{"formula": "Zr4SnC2Sb", "sg": "P-6m2", "case": "neutral V_Zr (site 2 of 2), vs. pure elements, 32 atoms/cell", "xc": "BEEF-vdW", "remark": "doubtful", "energy of formation [eV]": 4.27}
{"formula": "ordered Mg0.5Hg0.5Se", "sg": "Cm", "xc": "DFT (LDA)", "remark": "doubtful: it includes the strain energy of another functional's geometry", "heat of formation [eV per atom]": -0.70}
{"formula": "Mg4N2HF", "sg": "Imma", "xc": "SCAN+rVV10", "onset of the high-absorption region (α ≥ 10/μm) [eV]": 4.079, "reflectivity at 589 nm [%]": 13.34, "RI at 589 nm": 2.149, "k at 589 nm": 0.061, "RI at 193 nm": 1.893, "k at 193 nm": 1.088}
{"formula": "MnPd5Ga intermetallic", "sg": "P4/mmm", "case": "Ag_Pd (12-fold site), 1 of 20 replaced", "xc": "PBEsol+DMFT", "maximum long-time d-shell magnetic moment in the paramagnetic phase [Bohr magnetons]": 4.090, "highest instantaneous on-site magnetic moment of the d electrons [Bohr magnetons]": 4.174}
{"formula": "NH4At", "sg": "P-43m", "xc": "PET-MAD-S 1.6 (machine-learned potential)", "remark": "without LO-TO splitting", "highest-frequency Γ mode without LO–TO splitting [cm-1]": 3291}
{"formula": "(11-20) CsSrSbBr6 surface", "sg": "P312", "case": "slab thickness = 3.8 Å", "xc": "HSE12", "remark": "doubtful: the cells may differ in a second way, such as a distortion that only some of them made, so their differences needn't come from the stated change", "calculated band-gap energy [eV]": 3.27}
{"formula": "tantalum nickel germanide (Ta2NiGe)", "sg": "P21/m", "case": "(010) face, slab thickness = 3.6 Å", "xc": "hybrid DFT (HSE06)", "electron work function [eV]": 4.10}
{"formula": "Co3Sn2 intermetallic", "sg": "R-3m", "case": "neutral V_Sn (6-fold site), 30-atom cell, Co-rich growth conditions", "xc": "MACE-MPA-0 (machine-learned potential)", "energy of formation [eV]": 1.88}
{"formula": "Ca2Rh intermetallic", "sg": "I4/mcm", "case": "neutral V_Rh, 24-atom host supercell", "xc": "HISS", "DOS within ~0.4 eV of EF [states/eV per atom]": 0.438}
{"formula": "Pt2NiAg intermetallic", "sg": "R-3m", "xc": "EAM (force field)", "atomic volume [Å3/atom]": 14.1}
{"formula": "scheelite-type calcium tungstate", "case": "Hf_Ca, with 25% hafnium", "xc": "hybrid DFT (HSE06)", "calculated largest spacing between adjacent energy levels near the Fermi level [eV]": 2.942, "calculated electronic gap between occupied and empty levels [eV]": 0.438, "M_tot per cell [Bohr magnetons]": 2, "largest local magnetic moment (spin contribution) [Bohr magnetons]": 0.795}
{"formula": "CsHg intermetallic", "sg": "P-1", "case": "Al_Hg (7-fold site), 1 of 16 replaced", "xc": "DFT (r2SCAN)", "length of lattice vector a [Å]": 7.260, "unit-cell parameter b [Å]": 7.637, "c-axis lattice parameter [Å]": 7.674, "average distance from the dopant site to its 2 nearest neighbors [Å]": 2.694, "atomic volume change ΔΩ/Ω0 [%]": -0.152}